DFT results

Compound	Space group	Functional	Result
SrZn2SnGe	I4mm	r²SCAN	bulk resistivity times mean free path along the axis where the product is largest 40.7 ×10⁻¹⁶ Ω m²
Sr2Au5Al3	Ibam	r²SCAN	bulk resistivity times mean free path along the axis where the product is largest 23.8 ×10⁻¹⁶ Ω m²
HfNi15Al4	P4/mmm	r²SCAN	bulk resistivity times mean free path along the axis where the product is largest 38.2 ×10⁻¹⁶ Ω m²; transport spin polarisation 3 %
Cu₉BaSi₄	I4/mcm	r²SCAN	bulk resistivity times mean free path along the axis where the product is largest 57.0 ×10⁻¹⁶ Ω m²